trigonal RuCoNiSi6 [P3m1], P = 20 GPa by PBE -> relative volume variation -9.390 %
orthorhombic TaMoNbWN4 [Pmm2] by PBE -> calculated bandgap 0.0 eV
trigonal ordered SnS1.5Se0.5 [P3m1], -1% equibiaxial strain in (0001) by PBE+D3(BJ) -> cell parameter a 3.669 Å, cell parameter along the c axis 11.78 Å, mass per unit volume 4.986 g/cc, avg. NN distance r_NN 2.599 Å, smallest first-neighbour distance of sulfur 2.580 Å, largest S–ligand distance in the first coordination shell 2.586 Å
stannite-type Cu2FeGeS4, uniaxial [001] strain of +1.6% by PBE (remark: not the ground state) -> cell parameter a 5.303 Å, cell parameter along the c axis 10.74 Å, mass per unit volume 4.222 g/cc, avg. NN distance r_NN 2.303 Å, smallest first-neighbour distance of iron 2.301 Å, largest Fe–ligand distance in the first coordination shell 2.301 Å [measured: unstrained Cu2FeGeS4 (tetragonal, I-42m): a = 5.325 Å, density 4.25 g/cm³ (experimental density)]
rhombohedral Al2NP [R3m], uniaxial [0001] strain of -2.25% by PBE (remark: without LO-TO splitting) -> ω_max(Γ) 656 cm^-1
ordered In0.375Ga0.625Se, atomically thin sheet by LDA -> calculated minimum direct band gap 1.788 eV
orthorhombic PtSi [Pnma], +1% uniaxial strain along [100] by PBEsol -> cell parameter a 5.641 Å, unit-cell parameter b 3.594 Å, cell parameter along the c axis 5.899 Å, mass per unit volume 12.39 g/cc, avg. NN distance r_NN 2.427 Å, smallest first-neighbour distance of platinum 2.427 Å [measured: PtSi (oP8, Pnma): a = 5.93 Å (on the paper's own axes); unstrained PtSi (Pnma): density 12.4 g/cm³ (300 K)]
tetragonal PbSnSSe [P4/mmm] by rev-vdW-DF2 -> calculated bandgap 0.0 eV
cubic Cu (copper) [Fm-3m] by PBE -> electronic DOS in a window of about ±0.2 eV centered on the Fermi energy 0.308 states/eV per atom, average Fermi velocity 10.77 10⁵ m/s, Voigt–Reuss–Hill shear modulus 51.20 GPa, Hill Young's modulus E_H 137.0 GPa, elastic stiffness constant C11 176.4 GPa, elastic stiffness constant C12 123.1 GPa [measured: shear modulus 46 GPa (298 K, annealed), Young's modulus 120 GPa (fcc), C11 168.4 GPa (single crystal, 300 K, adiabatic), C12 123 GPa (fcc, single crystal, 298 K)]
orthorhombic NbSe2F [Amm2] by MACE-MPA-0 (machine-learned potential) -> volume per atom 28 Å³/atom
rhombohedral In3Ga2P2As3 [R3m] by MACE-MPA-0 (machine-learned potential) -> formation energy -0.3 eV atom⁻¹
tetragonal ordered Mn3Ge0.5Si0.5 [P4/mmm] by PET-OMat-S (machine-learned potential) (remark: not the ground state; without LO-TO splitting) -> ω_max(Γ) 345 cm^-1